Computed values

We ran HSE06 on a defect pair of a vacant nitrogen site and an interstitial hydrogen atom in w-aluminium nitride (charge +1, spin 1/2, about C1 symmetry, nucleus: Al with 3 N at 1.85 to 1.89 Å, 3.17 Å from the atom with the most spin) (remark: this charge is never the stable one; the isotropic part lacks core polarization) and found that its smallest-magnitude principal component of A(²⁷Al) is 195 MHz, its intermediate-magnitude principal component of A(²⁷Al) is 196 MHz and its principal ²⁷Al hyperfine coupling of largest magnitude is 258 MHz. When a vacancy of Zn next to interstitial H in wurtzite ZnO (P63mc) (charge -1, Cs symmetry, local vibrational mode: the 4th highest of 5 found about its light atoms, mostly of atoms other than the defect's H, in a phonon gap) is calculated with r2SCAN (remark: its lab check passed, but had no case like this; further local modes may be missing), the deuterium isotopic shift Δν in the harmonic approximation (D substituted for the defect H) is -7.3 cm^-1, the ν(H)/ν(D) (harmonic, H → D at the defect) is 1.020 and the harmonic isotopic shift on replacing ¹⁶O with ¹⁸O at a site 0.98 Å from the defect's H is -12.7 cm^-1.